Calculated properties

[r2SCAN] amorphous InGaZnO4 (cooled at 3 K/ps), O atom (bonded to 1 In and 3 Zn; 2.92 Å from the defect) at an O vacancy holding one H (charge -1; as H on metal; the missing O was bonded to 3 In; nearest metals In at 1.9 Å, In at 1.9 Å, In at 2.0 Å, Zn at 2.9 Å and Ga at 3.5 Å) (remark: such values missed their lab check; a learned potential made the glass; metals trap two of the electrons, and in HSE06 such forms are almost never as stable as charge +1; includes a lasting rearrangement of the glass): electric quadrupole coupling constant C_Q of the O-17 nucleus = -2.31 MHz, EFG asymmetry parameter η = 0.78